Computed values

YAlTe3 [Ama2, no. 40] | r²SCAN+rVV10 and r²SCAN | strongest Raman line: 82 cm-1 | strongest Raman line percent of area: 22 | strongest Raman line efficiency: 1700 ×10⁻⁹ per cm per sr | total Raman efficiency: 7700 ×10⁻⁹ per cm per sr | mean electronic permittivity: 6.66
Ag2MgScF7 [Imm2] | DFT (r2SCAN) | strongest Raman line: 550 cm-1 | strongest Raman line percent of area: 16 | strongest Raman line efficiency: 8.1 ×10⁻⁹ per cm per sr | total Raman efficiency: 52 ×10⁻⁹ per cm per sr | mean electronic permittivity: 2.49
Ag2B2Se3S [C2] | DFT (r2SCAN) | strongest Raman line: 309 cm-1 | strongest Raman line percent of area: 14 | strongest Raman line efficiency: 400 ×10⁻⁹ per cm per sr | total Raman efficiency: 2800 ×10⁻⁹ per cm per sr | mean electronic permittivity: 7.92
CsCa(CO3)F [P-62m] | DFT (r2SCAN) | strongest Raman line: 155 cm-1 | strongest Raman line percent of area: 30 | strongest Raman line efficiency: 27 ×10⁻⁹ per cm per sr | total Raman efficiency: 90 ×10⁻⁹ per cm per sr | mean electronic permittivity: 2.50
HfPtSn [F-43m] | DFT (r2SCAN) | strongest Raman line: 153 cm-1 | strongest Raman line percent of area: 94 | strongest Raman line efficiency: 5500 ×10⁻⁹ per cm per sr | total Raman efficiency: 5800 ×10⁻⁹ per cm per sr | mean electronic permittivity: 14.71
HfO2 [Pbca, no. 61] | DFT (r2SCAN) | strongest Raman line: 509 cm-1 | strongest Raman line percent of area: 15 | strongest Raman line efficiency: 70 ×10⁻⁹ per cm per sr | total Raman efficiency: 480 ×10⁻⁹ per cm per sr | mean electronic permittivity: 4.56 [experiment: HfO2 (phase not stated): electronic permittivity = 4 (refractive index squared)]
ZrCoBi [F-43m, no. 216] | DFT (r2SCAN) | strongest Raman line: 218 cm-1 | strongest Raman line percent of area: 92 | strongest Raman line efficiency: 9500 ×10⁻⁹ per cm per sr | total Raman efficiency: 10000 ×10⁻⁹ per cm per sr | mean electronic permittivity: 18.64
La2MoO6 [I4_1/acd, no. 142] | DFT (r2SCAN) | strongest Raman line: 870 cm-1 | strongest Raman line percent of area: 39 | strongest Raman line efficiency: 690 ×10⁻⁹ per cm per sr | total Raman efficiency: 1800 ×10⁻⁹ per cm per sr | mean electronic permittivity: 4.21
SrCaGa4O8 [Imm2, no. 44] | DFT (r2SCAN) | strongest Raman line: 539 cm-1 | strongest Raman line percent of area: 42 | strongest Raman line efficiency: 88 ×10⁻⁹ per cm per sr | total Raman efficiency: 210 ×10⁻⁹ per cm per sr | mean electronic permittivity: 3.27
Ba2ScO3F [I4mm, no. 107] | DFT (r2SCAN) | strongest Raman line: 158 cm-1 | strongest Raman line percent of area: 31 | strongest Raman line efficiency: 62 ×10⁻⁹ per cm per sr | total Raman efficiency: 200 ×10⁻⁹ per cm per sr | mean electronic permittivity: 3.67
Be2Ge2As3P [C2] | DFT (r2SCAN) | strongest Raman line: 222 cm-1 | strongest Raman line percent of area: 26 | strongest Raman line efficiency: 5700 ×10⁻⁹ per cm per sr | total Raman efficiency: 22000 ×10⁻⁹ per cm per sr | mean electronic permittivity: 10.75
wurtzite GeSi | DFT (r2SCAN) | strongest Raman line: 412 cm-1 | strongest Raman line percent of area: 42 | strongest Raman line efficiency: 2100 ×10⁻⁹ per cm per sr | total Raman efficiency: 5100 ×10⁻⁹ per cm per sr | mean electronic permittivity: 12.61